gaseous SbH2I (name: dihydridoiodoantimony) was studied in binary-encounter-Bethe (BEB) theory on Hartree-Fock orbitals with an ωB97M-V threshold (remark: not checked against measurements), where its electron-impact ionization rate coefficient (Maxwellian electrons, kT = 2 eV) equals 6.3e-16 m³/s, its electron-impact ionization rate coefficient (Maxwellian electrons, kT = 3 eV) equals 4.4e-15 m³/s, its electron-impact ionization rate coefficient (Maxwellian electrons, kT = 5 eV) equals 2.4e-14 m³/s and its electron-impact ionization rate coefficient (Maxwellian electrons, kT = 10 eV) equals 1e-13 m³/s.
Within binary-encounter-Bethe (BEB) theory on Hartree-Fock orbitals with an ωB97M-V threshold, gaseous WClBr4 (name: tetrabromochlorotungsten) (remark: not checked against measurements; its ionization threshold is unsure; Hartree-Fock's electronic state may differ from DFT's) is found to have an electron-impact ionization rate coefficient (Maxwellian electrons, kT = 2 eV) of 6.9e-16 m³/s, an electron-impact ionization rate coefficient (Maxwellian electrons, kT = 3 eV) of 5.4e-15 m³/s, an electron-impact ionization rate coefficient (Maxwellian electrons, kT = 5 eV) of 3.4e-14 m³/s and an electron-impact ionization rate coefficient (Maxwellian electrons, kT = 10 eV) of 1.7e-13 m³/s.
Within binary-encounter-Bethe (BEB) theory on Hartree-Fock orbitals with an ωB97M-V threshold, gaseous SnClI (name: chloroiodotin) (remark: not checked against measurements) is found to have an electron-impact ionization rate coefficient (Maxwellian electrons, kT = 2 eV) of 6.2e-16 m³/s, an electron-impact ionization rate coefficient (Maxwellian electrons, kT = 3 eV) of 4.5e-15 m³/s, an electron-impact ionization rate coefficient (Maxwellian electrons, kT = 5 eV) of 2.5e-14 m³/s and an electron-impact ionization rate coefficient (Maxwellian electrons, kT = 10 eV) of 1.1e-13 m³/s.
Within binary-encounter-Bethe (BEB) theory on Hartree-Fock orbitals with an ωB97M-V threshold, gaseous WO(OMe) (name: methoxooxotungsten) (remark: not checked against measurements; Hartree-Fock's electronic state may differ from DFT's) is found to have an electron-impact ionization rate coefficient (Maxwellian electrons, kT = 2 eV) of 2.9e-16 m³/s, an electron-impact ionization rate coefficient (Maxwellian electrons, kT = 3 eV) of 2.1e-15 m³/s, an electron-impact ionization rate coefficient (Maxwellian electrons, kT = 5 eV) of 1.3e-14 m³/s and an electron-impact ionization rate coefficient (Maxwellian electrons, kT = 10 eV) of 6.7e-14 m³/s.
Within binary-encounter-Bethe (BEB) theory on Hartree-Fock orbitals with an ωB97M-V threshold, gaseous CaMe2 (name: dimethylcalcium) (remark: not checked against measurements) is found to have an electron-impact ionization rate coefficient (Maxwellian electrons, kT = 2 eV) of 1e-15 m³/s, an electron-impact ionization rate coefficient (Maxwellian electrons, kT = 3 eV) of 5.6e-15 m³/s, an electron-impact ionization rate coefficient (Maxwellian electrons, kT = 5 eV) of 2.6e-14 m³/s and an electron-impact ionization rate coefficient (Maxwellian electrons, kT = 10 eV) of 1e-13 m³/s.
Within binary-encounter-Bethe (BEB) theory on Hartree-Fock orbitals with an ωB97M-V threshold, gaseous MoF2Cl2 (name: dichlorodifluoromolybdenum) (remark: not checked against measurements; Hartree-Fock's electronic state may differ from DFT's) is found to have an electron-impact ionization rate coefficient (Maxwellian electrons, kT = 2 eV) of 1.8e-16 m³/s, an electron-impact ionization rate coefficient (Maxwellian electrons, kT = 3 eV) of 1.6e-15 m³/s, an electron-impact ionization rate coefficient (Maxwellian electrons, kT = 5 eV) of 1.1e-14 m³/s and an electron-impact ionization rate coefficient (Maxwellian electrons, kT = 10 eV) of 6.7e-14 m³/s.
gaseous RhMe(CO)3 (name: tricarbonyl(methyl)rhodium) was studied in binary-encounter-Bethe (BEB) theory on Hartree-Fock orbitals with an ωB97M-V threshold (remark: not checked against measurements; Hartree-Fock's electronic state may differ from DFT's), where its electron-impact ionization rate coefficient (Maxwellian electrons, kT = 2 eV) equals 4.3e-16 m³/s, its electron-impact ionization rate coefficient (Maxwellian electrons, kT = 3 eV) equals 3e-15 m³/s, its electron-impact ionization rate coefficient (Maxwellian electrons, kT = 5 eV) equals 1.8e-14 m³/s and its electron-impact ionization rate coefficient (Maxwellian electrons, kT = 10 eV) equals 9.7e-14 m³/s.
gaseous HfCl3(NC4H8) (name: trichloro(pyrrolidino)hafnium) was studied in binary-encounter-Bethe (BEB) theory on Hartree-Fock orbitals with an ωB97M-V threshold (remark: not checked against measurements; Hartree-Fock's electronic state may differ from DFT's), where its electron-impact ionization rate coefficient (Maxwellian electrons, kT = 2 eV) equals 4.1e-16 m³/s, its electron-impact ionization rate coefficient (Maxwellian electrons, kT = 3 eV) equals 3.8e-15 m³/s, its electron-impact ionization rate coefficient (Maxwellian electrons, kT = 5 eV) equals 2.8e-14 m³/s and its electron-impact ionization rate coefficient (Maxwellian electrons, kT = 10 eV) equals 1.6e-13 m³/s.
Within binary-encounter-Bethe (BEB) theory on Hartree-Fock orbitals with an ωB97M-V threshold, gaseous GaCl(NMe2)2 (name: chlorobis(dimethylamido)gallium) (remark: not checked against measurements) is found to have an electron-impact ionization rate coefficient (Maxwellian electrons, kT = 2 eV) of 5.7e-16 m³/s, an electron-impact ionization rate coefficient (Maxwellian electrons, kT = 3 eV) of 4.1e-15 m³/s, an electron-impact ionization rate coefficient (Maxwellian electrons, kT = 5 eV) of 2.6e-14 m³/s and an electron-impact ionization rate coefficient (Maxwellian electrons, kT = 10 eV) of 1.4e-13 m³/s.
Within binary-encounter-Bethe (BEB) theory on Hartree-Fock orbitals with an ωB97M-V threshold, gaseous Si(iPr)Cl3 (name: trichloro(isopropyl)silane) (remark: not checked against measurements) is found to have an electron-impact ionization rate coefficient (Maxwellian electrons, kT = 2 eV) of 2.3e-16 m³/s, an electron-impact ionization rate coefficient (Maxwellian electrons, kT = 3 eV) of 2.5e-15 m³/s, an electron-impact ionization rate coefficient (Maxwellian electrons, kT = 5 eV) of 2e-14 m³/s and an electron-impact ionization rate coefficient (Maxwellian electrons, kT = 10 eV) of 1.2e-13 m³/s.
Within binary-encounter-Bethe (BEB) theory on Hartree-Fock orbitals with an ωB97M-V threshold, gaseous SnH2Br2 (name: dibromodihydridotin) (remark: not checked against measurements) is found to have an electron-impact ionization rate coefficient (Maxwellian electrons, kT = 2 eV) of 3.6e-16 m³/s, an electron-impact ionization rate coefficient (Maxwellian electrons, kT = 3 eV) of 3.2e-15 m³/s, an electron-impact ionization rate coefficient (Maxwellian electrons, kT = 5 eV) of 2.1e-14 m³/s and an electron-impact ionization rate coefficient (Maxwellian electrons, kT = 10 eV) of 1e-13 m³/s.
Within binary-encounter-Bethe (BEB) theory on Hartree-Fock orbitals with an ωB97M-V threshold, gaseous Ru(CO)(NH3) (name: ammine(carbonyl)ruthenium) (remark: not checked against measurements; Hartree-Fock's electronic state may differ from DFT's) is found to have an electron-impact ionization rate coefficient (Maxwellian electrons, kT = 2 eV) of 1.2e-15 m³/s, an electron-impact ionization rate coefficient (Maxwellian electrons, kT = 3 eV) of 6.1e-15 m³/s, an electron-impact ionization rate coefficient (Maxwellian electrons, kT = 5 eV) of 2.7e-14 m³/s and an electron-impact ionization rate coefficient (Maxwellian electrons, kT = 10 eV) of 1.1e-13 m³/s.
gaseous VO(OiPr) (name: isopropoxooxovanadium) was studied in binary-encounter-Bethe (BEB) theory on Hartree-Fock orbitals with an ωB97M-V threshold (remark: not checked against measurements; its ionization threshold is unsure; Hartree-Fock's electronic state may differ from DFT's), where its electron-impact ionization rate coefficient (Maxwellian electrons, kT = 2 eV) equals 3.5e-16 m³/s, its electron-impact ionization rate coefficient (Maxwellian electrons, kT = 3 eV) equals 2.6e-15 m³/s, its electron-impact ionization rate coefficient (Maxwellian electrons, kT = 5 eV) equals 1.7e-14 m³/s and its electron-impact ionization rate coefficient (Maxwellian electrons, kT = 10 eV) equals 9.2e-14 m³/s.
gaseous InMe(OAc) (name: (acetato)(methyl)indium) was studied in binary-encounter-Bethe (BEB) theory on Hartree-Fock orbitals with an ωB97M-V threshold (remark: not checked against measurements), where its electron-impact ionization rate coefficient (Maxwellian electrons, kT = 2 eV) equals 4.7e-16 m³/s, its electron-impact ionization rate coefficient (Maxwellian electrons, kT = 3 eV) equals 2.9e-15 m³/s, its electron-impact ionization rate coefficient (Maxwellian electrons, kT = 5 eV) equals 1.7e-14 m³/s and its electron-impact ionization rate coefficient (Maxwellian electrons, kT = 10 eV) equals 8.6e-14 m³/s.
gaseous MoCl3(NMe2) (name: trichloro(dimethylamido)molybdenum) was studied in binary-encounter-Bethe (BEB) theory on Hartree-Fock orbitals with an ωB97M-V threshold (remark: not checked against measurements; Hartree-Fock's electronic state may differ from DFT's), where its electron-impact ionization rate coefficient (Maxwellian electrons, kT = 2 eV) equals 4.2e-16 m³/s, its electron-impact ionization rate coefficient (Maxwellian electrons, kT = 3 eV) equals 3.5e-15 m³/s, its electron-impact ionization rate coefficient (Maxwellian electrons, kT = 5 eV) equals 2.4e-14 m³/s and its electron-impact ionization rate coefficient (Maxwellian electrons, kT = 10 eV) equals 1.3e-13 m³/s.
gaseous RuF2Cl2 (name: dichlorodifluororuthenium) was studied in binary-encounter-Bethe (BEB) theory on Hartree-Fock orbitals with an ωB97M-V threshold (remark: not checked against measurements; Hartree-Fock's electronic state may differ from DFT's; a ground state's spin is unsure), where its electron-impact ionization rate coefficient (Maxwellian electrons, kT = 2 eV) equals 9e-17 m³/s, its electron-impact ionization rate coefficient (Maxwellian electrons, kT = 3 eV) equals 1.1e-15 m³/s, its electron-impact ionization rate coefficient (Maxwellian electrons, kT = 5 eV) equals 9.2e-15 m³/s and its electron-impact ionization rate coefficient (Maxwellian electrons, kT = 10 eV) equals 6e-14 m³/s.
Within binary-encounter-Bethe (BEB) theory on Hartree-Fock orbitals with an ωB97M-V threshold, gaseous OsO2Cl2 (name: dichlorodioxoosmium) (remark: not checked against measurements; Hartree-Fock's electronic state may differ from DFT's) is found to have an electron-impact ionization rate coefficient (Maxwellian electrons, kT = 2 eV) of 1.4e-16 m³/s, an electron-impact ionization rate coefficient (Maxwellian electrons, kT = 3 eV) of 1.4e-15 m³/s, an electron-impact ionization rate coefficient (Maxwellian electrons, kT = 5 eV) of 1.1e-14 m³/s and an electron-impact ionization rate coefficient (Maxwellian electrons, kT = 10 eV) of 7e-14 m³/s.
gaseous In(allyl)3 (name: tris(allyl)indium) was studied in binary-encounter-Bethe (BEB) theory on Hartree-Fock orbitals with an ωB97M-V threshold (remark: not checked against measurements), where its electron-impact ionization rate coefficient (Maxwellian electrons, kT = 2 eV) equals 1.3e-15 m³/s, its electron-impact ionization rate coefficient (Maxwellian electrons, kT = 3 eV) equals 8e-15 m³/s, its electron-impact ionization rate coefficient (Maxwellian electrons, kT = 5 eV) equals 4.2e-14 m³/s and its electron-impact ionization rate coefficient (Maxwellian electrons, kT = 10 eV) equals 2e-13 m³/s.
Within binary-encounter-Bethe (BEB) theory on Hartree-Fock orbitals with an ωB97M-V threshold, gaseous MoCp2F (name: bis(cyclopentadienyl)fluoromolybdenum) (remark: not checked against measurements; its ionization threshold is unsure; Hartree-Fock's electronic state may differ from DFT's) is found to have an electron-impact ionization rate coefficient (Maxwellian electrons, kT = 2 eV) of 1.4e-15 m³/s, an electron-impact ionization rate coefficient (Maxwellian electrons, kT = 3 eV) of 8e-15 m³/s, an electron-impact ionization rate coefficient (Maxwellian electrons, kT = 5 eV) of 4.1e-14 m³/s and an electron-impact ionization rate coefficient (Maxwellian electrons, kT = 10 eV) of 1.9e-13 m³/s.
gaseous BeS (name: beryllium monosulfide) was studied in binary-encounter-Bethe (BEB) theory on Hartree-Fock orbitals with an ωB97M-V threshold (remark: not checked against measurements), where its electron-impact ionization rate coefficient (Maxwellian electrons, kT = 2 eV) equals 6.4e-16 m³/s, its electron-impact ionization rate coefficient (Maxwellian electrons, kT = 3 eV) equals 4e-15 m³/s, its electron-impact ionization rate coefficient (Maxwellian electrons, kT = 5 eV) equals 1.9e-14 m³/s and its electron-impact ionization rate coefficient (Maxwellian electrons, kT = 10 eV) equals 7.4e-14 m³/s.
gaseous SnCl3(StBu) (name: (tert-butanethiolato)trichlorotin) was studied in binary-encounter-Bethe (BEB) theory on Hartree-Fock orbitals with an ωB97M-V threshold (remark: not checked against measurements), where its electron-impact ionization rate coefficient (Maxwellian electrons, kT = 2 eV) equals 4.3e-16 m³/s, its electron-impact ionization rate coefficient (Maxwellian electrons, kT = 3 eV) equals 4.1e-15 m³/s, its electron-impact ionization rate coefficient (Maxwellian electrons, kT = 5 eV) equals 3e-14 m³/s and its electron-impact ionization rate coefficient (Maxwellian electrons, kT = 10 eV) equals 1.7e-13 m³/s.
gaseous RuI2(CO)2 (name: dicarbonyldiiodoruthenium) was studied in binary-encounter-Bethe (BEB) theory on Hartree-Fock orbitals with an ωB97M-V threshold (remark: not checked against measurements; Hartree-Fock's electronic state may differ from DFT's), where its electron-impact ionization rate coefficient (Maxwellian electrons, kT = 2 eV) equals 1.1e-15 m³/s, its electron-impact ionization rate coefficient (Maxwellian electrons, kT = 3 eV) equals 7.1e-15 m³/s, its electron-impact ionization rate coefficient (Maxwellian electrons, kT = 5 eV) equals 3.7e-14 m³/s and its electron-impact ionization rate coefficient (Maxwellian electrons, kT = 10 eV) equals 1.6e-13 m³/s.
Within binary-encounter-Bethe (BEB) theory on Hartree-Fock orbitals with an ωB97M-V threshold, gaseous SiH3(NCO) (name: (isocyanato)silane) (remark: not checked against measurements) is found to have an electron-impact ionization rate coefficient (Maxwellian electrons, kT = 2 eV) of 1.1e-16 m³/s, an electron-impact ionization rate coefficient (Maxwellian electrons, kT = 3 eV) of 1.1e-15 m³/s, an electron-impact ionization rate coefficient (Maxwellian electrons, kT = 5 eV) of 8.4e-15 m³/s and an electron-impact ionization rate coefficient (Maxwellian electrons, kT = 10 eV) of 4.9e-14 m³/s.
Within binary-encounter-Bethe (BEB) theory on Hartree-Fock orbitals with an ωB97M-V threshold, gaseous Ti(iPr)Cl3 (name: trichloro(isopropyl)titanium) (remark: not checked against measurements; Hartree-Fock's electronic state may differ from DFT's) is found to have an electron-impact ionization rate coefficient (Maxwellian electrons, kT = 2 eV) of 2.8e-16 m³/s, an electron-impact ionization rate coefficient (Maxwellian electrons, kT = 3 eV) of 2.8e-15 m³/s, an electron-impact ionization rate coefficient (Maxwellian electrons, kT = 5 eV) of 2.2e-14 m³/s and an electron-impact ionization rate coefficient (Maxwellian electrons, kT = 10 eV) of 1.3e-13 m³/s.